Calculated properties

With r2SCAN+rVV10, we obtain for Co single atom + V_S(top) in free-standing 1T-HfS2 monolayer (adsorption minimum, atom coming from beneath the sheet) (remark: the spin state depends on the k-mesh) a Hirshfeld moment of Co of 0.29 μB and a net spin moment of 1 μB.